First-principles data

Crystal  Case  Theory  Remark  Result
rutile TiO2 with 1 Ti replaced by Sn in a supercell of 8 formula units  biaxially strained (001) film, ε = 0%, space group C2/m  r²SCAN+rVV10  not checked against measurements  average Ti bond length 1.955 Å; minimum first-shell bond length R_min of Ti 1.901 Å; effective number of neighbours coordinating titanium 5.9; Δr_max(Ti) from the ideal site 0.10 Å; average Sn bond length 2.042 Å; minimum first-shell bond length R_min of Sn 2.031 Å
rutile TiO2 with 1 Ti replaced by Ge in a supercell of 16 formula units  stress-free, space group Fmmm  r²SCAN+rVV10  not checked against measurements  average Ti bond length 1.952 Å; minimum first-shell bond length R_min of Ti 1.889 Å; effective number of neighbours coordinating titanium 6; Δr_max(Ti) from the ideal site 0.07 Å; average Ge bond length 1.900 Å; minimum first-shell bond length R_min of Ge 1.892 Å
rutile TiO2  P42/mnm structure, (110) layer retaining 25% of its full misfit strain on IrO2  r²SCAN+rVV10  not checked against measurements; its symmetry isn't settled; one mode may be slightly unstable  average Ti bond length 1.961 Å; minimum first-shell bond length R_min of Ti 1.959 Å; effective number of neighbours coordinating titanium 6; Δr_max(Ti) from the ideal site 0.00 Å; Δr_max(O) from the ideal site 0.00 Å
rutile-based superlattice of TiO2 and ZrO2 layered parallel to the (110) plane  cation planes per layer: 3/1, stress: 0, space group: Pm  r²SCAN+rVV10  not checked against measurements; the rutile cell can't hold a distortion that may lower it; functionals give different space groups  average Ti bond length 1.952 Å; minimum first-shell bond length R_min of Ti 1.825 Å; effective number of neighbours coordinating titanium 5.4; Δr_max(Ti) from the ideal site 0.22 Å; average Zr bond length 2.049 Å; minimum first-shell bond length R_min of Zr 2.016 Å